First-principles data

rev-vdW-DF2 predicts that HfZr5GaBi2 in Amm2 (remark: doubtful: it includes the strain energy of another functional's geometry) has a ΔH_mix relative to Hf6GaBi2 (P-62m) and Zr6GaBi2 (P-62m) of -16.76 meV per atom.

LAK gives the Hf-Zr-Ga-Bi compound Hf3Zr3GaBi2 in P-62m, hexagonal (remark: doubtful: it includes the strain energy of another functional's geometry) a ΔH_mix relative to Hf6GaBi2 (P-62m) and Zr6GaBi2 (P-62m) of -53.29 meV per atom.